Crystal  Space group  Case  Theory  Remark  Result
amorphous InGaZnO4  -  O atom (bonded to 2 Ga and 1 Zn at 1.85 to 1.93 Å), defect-free, quenched sample 5  LAK on r²SCAN geometries  such values missed their lab check; a learned potential made the glass  quadrupole coupling C_Q of ¹⁷O 5.33 MHz
alpha-Al2O3  #167  Si-for-Al substitution, charge -1  r2SCAN  -  distance from Si to O (the 4th nearest O) 2.37 Å; stretching force constant between Si and O (the 4th nearest O) 1.2 eV/Å²; distance from Si to O (the 5th nearest O) 2.40 Å; stretching force constant between Si and O (the 5th nearest O) 0.6 eV/Å²; distance from Si to O (the 6th nearest O) 2.43 Å; stretching force constant between Si and O (the 6th nearest O) 1.2 eV/Å²